cubic boron arsenide, O incorporated on the As sublattice by HSE06 hybrid DFT -> closest oxygen–boron distance, charge state +1 1.47 angstrom, displacement of O from the lattice site in charge state +1 0.57 angstrom, closest oxygen–boron distance, charge state 0 1.44 angstrom, displacement of O from the lattice site in charge state 0 0.64 angstrom, closest oxygen–boron distance, charge state -1 1.41 angstrom, displacement of O from the lattice site in charge state -1 0.77 angstrom